rev-vdW-DF2 predicts that the band of the wag of SiH2 bonded to two Si (mixed with the bend of SiH bonded to Cl and two Si; one mode per cell) at the reacting site before the step Cl* + H* → HCl(g) (with both atoms from the first of two neighbouring top atoms that aren't dimerised (SiH-Cl and SiH-H); each site atom also has an outer H) on Si(001)-(2×1):H surface (termination intact outside the sites involved) (cell area 2.4 nm²) (remark: not checked against measurements) has an infrared intensity per cell for polarization perpendicular to the surface of 0.0 km/mol.